Simulation summary

At the r2SCAN+D4 level, PtHfSe2S2 (space group No. 166) shows a highest directional κL at 300 K (r2SCAN+vdW) of 38.6 W/mK and a proportion of heat-carrying phonon scattering due to four-phonon interactions in an r2SCAN BTE calculation at 300 K of 8 %.

At the r2SCAN+rVV10 level, 1T-SnSe2 (space group P-3m1) (temperature: 300) shows a highest directional κL at 300 K (r2SCAN+vdW) of 9.7 W/mK, a r2SCAN-BTE orientationally averaged lattice thermal conductivity at 300 K in the isotopically pure limit of 7.14 W/mK, a proportion of heat-carrying phonon scattering due to four-phonon interactions in an r2SCAN BTE calculation at 300 K of 5 % and a r2SCAN BTE mean free path Λ50 at 50% thermal conductivity accumulation at 300 K of 31.9 nm.

According to r2SCAN+D4, hafnium trisulphide (space group No. 11) (temperature: 300) has a highest directional κL at 300 K (r2SCAN+vdW) of 25.1 W/mK, a r2SCAN BTE phonon thermal conductivity κph in the direction of poorest heat conduction at 300 K of 1.32 W/mK, a r2SCAN-BTE orientationally averaged lattice thermal conductivity at 300 K in the isotopically pure limit of 12.69 W/mK, an average relative linewidth ⟨Γ/ω⟩ at 300 K from the r2SCAN phonon Boltzmann equation of 1.3 % and a r2SCAN BTE mean free path Λ50 at 50% thermal conductivity accumulation at 300 K of 105.6 nm.

According to r2SCAN+rVV10, Y2O2IBr (space group No. 99) (temperature: 300) has a highest directional κL at 300 K (r2SCAN+vdW) of 7.4 W/mK, a r2SCAN-BTE orientationally averaged lattice thermal conductivity at 300 K in the isotopically pure limit of 5.20 W/mK, a proportion of heat-carrying phonon scattering due to four-phonon interactions in an r2SCAN BTE calculation at 300 K of 10 % and a r2SCAN BTE mean free path Λ50 at 50% thermal conductivity accumulation at 300 K of 11.4 nm.

According to r2SCAN+rVV10, TaOIBr (space group No. 12) (temperature: 300) has a highest directional κL at 300 K (r2SCAN+vdW) of 17.9 W/mK, a r2SCAN BTE phonon thermal conductivity κph in the direction of poorest heat conduction at 300 K of 0.83 W/mK, a r2SCAN+rVV10 anisotropy ratio (max/min) of the lattice thermal conductivity at 300 K of 21.5, a r2SCAN-BTE orientationally averaged lattice thermal conductivity at 300 K in the isotopically pure limit of 10.50 W/mK, a r2SCAN+vdW average phonon linewidth-to-frequency ratio at 300 K of 1.2 % and a Wigner coherence term as a fraction of the total lattice thermal conductivity at 300 K (r2SCAN, Boltzmann transport) of 1 %.

According to r2SCAN+rVV10, NdCdOBr3 (space group No. 164) (temperature: 300) has a highest directional κL at 300 K (r2SCAN+vdW) of 4.8 W/mK, a r2SCAN-BTE orientationally averaged lattice thermal conductivity at 300 K in the isotopically pure limit of 3.34 W/mK, a proportion of heat-carrying phonon scattering due to four-phonon interactions in an r2SCAN BTE calculation at 300 K of 11 % and a r2SCAN BTE mean free path Λ50 at 50% thermal conductivity accumulation at 300 K of 32.3 nm.